Computed values

We ran HSE06 on Ta replacing Zr in tetragonal ordered Hf0.5Zr0.5Ir2Zn (space group P4/mmm) (substituted fraction x = 1/4) (remark: doubtful) and found that its N(E) within ~0.4 eV of E_F is 0.264 states/eV per atom. We ran PBEsol on monoclinic Pt7Cu5 (space group C2/m) and found that its N(E) within ~0.4 eV of E_F is 0.908 states/eV per atom, its polycrystalline shear modulus in the Voigt-Reuss-Hill approximation is 68.34 GPa, its Hill Young's modulus E_H is 186.9 GPa, its Hill-averaged Poisson ratio is 0.368, its v_L (polycrystal) is 4.381 km/s and its transverse wave speed c_T in a polycrystalline solid is 2.003 km/s. When a neutral Al-on-Zn antisite defect in tetragonal Ca4ZnAl (space group P4/mmm) (supercell size: 24 atoms) is calculated with PBEsol, the N(E) within ~0.4 eV of E_F is 0.718 states/eV per atom. We ran HSE06 on Hf replacing Ta (site 2 of 3) in trigonal ZrTaC2 (space group P3m1) (substituted fraction x = 1/9) and found that its N(E) within ~0.4 eV of E_F is 0.206 states/eV per atom. When a neutral Mo-on-Ta antisite defect (next to 10 Mo and 4 Ta) in tetragonal Ta3Mo5 (space group I4mm) (supercell size: 32 atoms) is calculated with MGGAC, the N(E) within ~0.4 eV of E_F is 0.502 states/eV per atom. When Cu replacing Ag (next to 5 Ag, 4 Au and 3 In) in monoclinic Au2Ag3In2 (space group C2/m) (substituted fraction x = 1/12) is calculated with PBEsol, the N(E) within ~0.4 eV of E_F is 0.268 states/eV per atom. We ran HISS on Zn replacing Pt in tetragonal La2Pt2Pd4B (space group I4/mmm) (substituted fraction x = 1/8) and found that its N(E) within ~0.4 eV of E_F is 0.259 states/eV per atom. When In4N2PAs (space group P3m1) is calculated with HISS, the N(E) within ~0.4 eV of E_F is 0.053 states/eV per atom. When Fe substituting for Ir in D019 WIr3 (space group P63/mmc) (1 in 18) is calculated with r2SCAN, the N(E) within ~0.4 eV of E_F is 0.524 states/eV per atom, the spin polarisation in the vicinity of the Fermi level is 2.80 %, the total spin magnetic moment of the cell is 1.522 μ_B and the maximum atom-resolved spin moment is 2.434 μ_B. When Ti2Pd3 (space group C2/m) is calculated with mBEEF, the N(E) within ~0.4 eV of E_F is 0.725 states/eV per atom. When BaAg2VSe2S2 (space group C2) is calculated with r2SCAN, the N(E) within ~0.4 eV of E_F is 0.268 states/eV per atom, the spin polarisation in the vicinity of the Fermi level is 87.29 % and the maximum atom-resolved spin moment is 1.179 μ_B. When a neutral K vacancy (12-fold site) in K8Na3Tl13 (space group R-3m) (24-atom cell) is calculated with HSE06, the N(E) within ~0.4 eV of E_F is 0.452 states/eV per atom. When tetragonal ScCu6Si2 (space group P4/mmm) is calculated with SG4, the N(E) within ~0.4 eV of E_F is 0.346 states/eV per atom. When a neutral Sn vacancy (site 2 of 3) in tetragonal Ca2IrSn8 (space group P4/mmm) (supercell size: 33 atoms) is calculated with HSE06, the N(E) within ~0.4 eV of E_F is 0.362 states/eV per atom. When Co5Te6 (space group R-3) is calculated with PBEsol, the N(E) within ~0.4 eV of E_F is 0.782 states/eV per atom. When a neutral Sn interstitial in Ag4GaSn (space group C2/m) (24-atom cell) is calculated with r2SCAN+SOC, the N(E) within ~0.4 eV of E_F is 0.272 states/eV per atom. We ran PBEsol on orthorhombic MoPt2Si3 (space group Pmc21) and found that its N(E) within ~0.4 eV of E_F is 0.206 states/eV per atom. We ran r2SCAN on a neutral N-on-C antisite defect in monoclinic Hf4CN3 (space group C2/m) (supercell size: 48 atoms) and found that its N(E) within ~0.4 eV of E_F is 0.259 states/eV per atom. When tetragonal Sr2Ir3PtGa4 (space group P-4m2) is calculated with LDA, the N(E) within ~0.4 eV of E_F is 0.377 states/eV per atom. When Sb substituting for Sn (5-fold site) in Sr2Rh4ZnSn3 (space group C222) (1 in 9) is calculated with r2SCAN, the N(E) within ~0.4 eV of E_F is 0.469 states/eV per atom. We ran HSE06 on orthorhombic VB (vanadium monoboride) (space group Pnma) and found that its N(E) within ~0.4 eV of E_F is 0.198 states/eV per atom. We ran r2SCAN on hexagonal Zr3CoRuSn3 (space group P-62c) and found that its N(E) within ~0.4 eV of E_F is 0.541 states/eV per atom and its mixing energy relative to Zr3Co2Sn3 and Zr3Ru2Sn3 in the P-62m structure is 7.243 meV atom⁻¹. We ran optB86b-vdW on a neutral Al vacancy (site 5 of 7) in tetragonal Ti5Al11 (space group P4mm) (supercell size: 32 atoms) and found that its N(E) within ~0.4 eV of E_F is 0.522 states/eV per atom. When TaMn3Ni12 (space group P4/mmm) is calculated with LDA, the N(E) within ~0.4 eV of E_F is 0.980 states/eV per atom, the spin polarisation in the vicinity of the Fermi level is 31.17 % and the maximum atom-resolved spin moment is 3.028 μ_B. We ran PBEsol on Ga substituting for Al in CrPt2Al (space group P4/mmm) (12.5% Ga) and found that its N(E) within ~0.4 eV of E_F is 0.594 states/eV per atom, its spin polarisation in the vicinity of the Fermi level is 40.54 %, its total spin magnetic moment of the cell is 28.39 μ_B and its maximum atom-resolved spin moment is 3.142 μ_B. We ran r2SCAN on Nb replacing Co in L12 TaCo3 (space group Pm-3m) (substituted fraction x = 1/24) (remark: doubtful: a missing or small moment may come from starting with too little spin, or none) and found that its N(E) within ~0.4 eV of E_F is 0.837 states/eV per atom. We ran PBEsol on Cd substituting for Pd (site 1 of 3) in Sr2Pd4ZnP3 (space group P-4m2) (1 in 16) and found that its N(E) within ~0.4 eV of E_F is 0.449 states/eV per atom. We ran r2SCAN on monoclinic Fe2Zr3Si4 (space group C2/m) and found that its N(E) within ~0.4 eV of E_F is 0.510 states/eV per atom. We ran r2SCAN on As replacing Ta (site 2 of 2) in 6R-tantalum disulphide (space group R3m) (substituted fraction x = 1/8) and found that its N(E) within ~0.4 eV of E_F is 0.323 states/eV per atom. We ran r2SCAN+rVV10 on a neutral N interstitial in monoclinic Nb2MoCrN4 (space group C2/m) (supercell size: 32 atoms) and found that its N(E) within ~0.4 eV of E_F is 0.194 states/eV per atom, its total spin magnetic moment of the cell is 0.071 μ_B and its maximum atom-resolved spin moment is 2.309 μ_B. We ran PBEsol on tetragonal Nb2Ir6Al3Si (space group I4mm) and found that its N(E) within ~0.4 eV of E_F is 0.247 states/eV per atom. We ran r2SCAN on monoclinic ScTi5N6 (space group C2/m) and found that its N(E) within ~0.4 eV of E_F is 0.382 states/eV per atom.